First-principles data

Zr2Ge (P4/nmm)
functional: vdW-DF2
minimum optical phonon frequency ω_min at the Γ point (imaginary modes negative): 91.52 1/cm

tetragonal Ag2CdI4 (I-42m), +2.4% biaxial (100) strain at constant perpendicular cell length
functional: vdW-DF-cx
minimum optical phonon frequency ω_min at the Γ point (imaginary modes negative): 30.05 1/cm